First-principles data

monoclinic Pt2Te (C2/m) by HSE06 => calculated band gap 0.00 eV
monoclinic K2Ca2USe6 (C2/m) by HSE06 => calculated band gap 2.08 eV